[r2SCAN+rVV10] α-cristobalite SiO2(101) with 4.9 single silanols per nm², C atom (in a molecule with no bond to the surface; bonded to 3 H and O; one of 3 alike) of intact adsorbed SiPh(OMe)3, coverage 0.61 per nm²: interatomic distance between bonded C and H atoms = 1.09 Å, interatomic distance between bonded C and O atoms = 1.44 Å, z − z(top heavy atom of the adsorbate-free surface) = 1.4 Å